Computed values

[r2SCAN+rVV10] non-crystalline TiO2, reaction Ti-O + HCl → Ti-Cl + H-O of one molecule with one Ti-O bond, at the saddle point for one 1.92 Å bond chosen for a low-lying saddle, Ti under attack bound to 5 O, departing O bound to 3 Ti at 101° and 131° from the bond (remark: a learned potential made the glass; the attacked bond doesn't fully break): Bader effective charge of the Ti being attacked = 2.26 e, net atomic charge of the leaving O from Bader analysis = -1.26 e, Bader charge of the molecule-derived Cl = -0.52 e, transferred-H Bader charge = 0.46 e